Computed values

We ran HSE06 on r2SCAN geometries on an O atom (bonded to 2 Ga and 1 Zn at 1.80 to 1.91 Å) in amorphous InGaZnO4 of low density (5.24 g/cm³) (defect-free, quenched sample 2) (remark: such values missed their lab check; a learned potential made the glass) and found that its quadrupole coupling C_Q of ¹⁷O is 5.67 MHz.